DFT results

SiO2(101) (α-cristobalite, single SiOH: 4.9 nm⁻²), N atom (in C6H19N3Sb; bonded to 2 C and Sb) of reacted Sb(NMe2)3 (turned into C6H19N3Sb (with H from the slab, on O)), surface concentration Γ = 0.61 nm⁻² / r2SCAN ΔSCF on r2SCAN+rVV10 geometries (remark: its lab check passed, but had no case like this; other products may be lower; less sure, as electrons probably drifted into a level that the hole pulls down) / N 1s core ionization energy (relative to the vacuum level of the surface with no adsorbate, calibrated using one experimental peak): 403.28 eV
OH-terminated m-ZrO2(-111) (4.5 bridging OH nm⁻²), N atom (in C12H33HfN4; bonded to 2 C and Hf, and to Zr of the surface) of reacted Hf(NEtMe)4 (turned into C12H33HfN4 (with H from the slab, on O and Zr)), surface concentration Γ = 0.75 nm⁻² / HSE06 ΔSCF on r2SCAN+rVV10 geometries (remark: its lab check passed, but had no case like this; other products may be lower) / N 1s core ionization energy (relative to the vacuum level of the surface with no adsorbate, calibrated using one experimental peak): 402.61 eV
Cl–Si(100)(2×1) with one Si–Cl bond per dimer atom, N atom (in N2, which has no bond to the surface; bonded to N; one of 2 alike) of reacted N2O (split into N2 (with no bond to the surface) and O (on Si)), surface concentration Γ = 0.85 nm⁻² / r2SCAN ΔSCF on r2SCAN+rVV10 geometries (remark: other products may be lower; less sure, as electrons probably drifted into a level that the hole pulls down; a charge-transfer final state, so the main line may lie higher) / N 1s core ionization energy (relative to the vacuum level of the surface with no adsorbate, calibrated using one experimental peak): 406.71 eV
β-Si3N4 (0001) with surface densities of 6.0 nm⁻² for NH2 and 6.0 nm⁻² for NH, surface N atom (bonded to 2 Si, and to Hf of the adsorbate; 1.5 Å below the adsorbate-free surface's top heavy atom) beside the adsorbed product of the step Hf-N-H* + SiH2Cl2 → Hf-N-SiH2Cl* + HCl (earlier: HfCl4 binds at N-H and loses Cl as HCl, then NH3 replaces the grafted group's Cl with NH2, releasing HCl (three times)), surface concentration Γ = 0.67 nm⁻² / HSE06 ΔSCF on r2SCAN+rVV10 geometries (remark: its lab check passed, but had no case like this; the product may have lower forms) / N 1s core ionization energy (relative to the vacuum level of the surface with no adsorbate, calibrated using one experimental peak): 399.70 eV / ΔEB(N 1s) relative to the substrate line: -0.74 eV
Mo(110)-(2×1) with 0.5 ML of O in threefold hollow sites, N atom (in N2; bonded to N) of reacted N2O (split into N2 (on Mo) and O (on Mo)), surface concentration Γ = 0.89 nm⁻² / r2SCAN ΔSCF on r2SCAN+rVV10 geometries (remark: other products may be lower) / N 1s BE (vs. EF, one-point calibration to experiment): 398.99 eV
TiN(111), with a full layer of F in the places of the next N / RPBE ΔSCF on r2SCAN+rVV10 geometries (remark: its lab check passed, but had no case like this; an idealized termination) / N 1s XPS binding energy in the bulk interior, Fermi-level referenced and calibrated to a single measured line: 397.22 eV
TiN(001)/monoclinic ZrO2(010)/TiN(001) capacitor, N atom (bonded to 5 Ti at 2.12 to 2.27 Å and 1 Zr at 2.27 Å; in the electrode's outer plane) in a stack / r2SCAN ΔSCF (remark: atoms' shifts narrowly missed their lab check; one small model of the interface; the stack has a lower, rebuilt form; the stack's own moments are left out) / N 1s BE (vs. EF, calibrated to one measured line): 397.00 eV / N 1s chemical shift from the mean binding energy in the electrode interior: -0.03 eV
bare Ru(0001) surface, N atom (in C8H24N4Ta; bonded to 2 C and Ta; N-C 1.44 to 1.46 Å, N-Ta 2.05 Å) of reacted Ta(NMe2)5 (split into C8H24N4Ta (on Ru) and C2H6N (on Ru)), surface concentration Γ = 0.99 nm⁻² / RPBE ΔSCF on r2SCAN+rVV10 geometries (remark: its lab check passed, but had no case like this; other products may be lower) / N 1s BE (vs. EF, one-point calibration to experiment): 398.01 eV
bare RuAl(110) surface, N atom (in C6H15NSi; bonded to 2 C and Si) of reacted SiH3(NiPr2) (split into C6H15NSi (on Al and Ru) and 2 × H (on Ru)), surface concentration Γ = 1.00 nm⁻² / PBEsol ΔSCF on r2SCAN+rVV10 geometries (remark: its lab check passed, but had no case like this; other products may be lower) / N 1s BE (vs. EF, one-point calibration to experiment): 398.40 eV
AlN(10-10) with one NH2 on each surface Al atom and one H on each surface N atom, surface N atom (bonded to 3 Al, and to Al of the adsorbate; 1.7 Å below the adsorbate-free surface's top heavy atom) beside the adsorbed product of the step N-H* + AlMe2Cl → N-AlMeCl* + CH4, surface concentration Γ = 1.08 nm⁻² / HSE06 ΔSCF on r2SCAN+rVV10 geometries (remark: its lab check passed, but had no case like this; the product may have lower forms) / N 1s core ionization energy (relative to the vacuum level of the surface with no adsorbate, calibrated using one experimental peak): 401.14 eV / ΔEB(N 1s) relative to the substrate line: 0.20 eV
uncovered (111) face of CoSi2 with a terminal silicon–cobalt–silicon trilayer, N atom (bonded to 3 C, and to Si of the surface) of intact adsorbed NMe3, surface concentration Γ = 0.91 nm⁻² / PBEsol ΔSCF on r2SCAN+rVV10 geometries (remark: its lab check passed, but had no case like this) / N 1s BE (vs. EF, one-point calibration to experiment): 400.75 eV
bare GaN(10-10) surface, N atom (in C2H6N; bonded to 2 C, and to 2 Ga of the surface) of the adsorbed product of the step Hf(NMe2)4 → Hf(NMe2)3* + NMe2*, surface concentration Γ = 1.01 nm⁻² / PBEsol ΔSCF on r2SCAN+rVV10 geometries (remark: its lab check passed, but had no case like this; the product may have lower forms) / N 1s core ionization energy (relative to the vacuum level of the surface with no adsorbate, calibrated using one experimental peak): 403.53 eV / ΔEB(N 1s) relative to the substrate line: 1.45 eV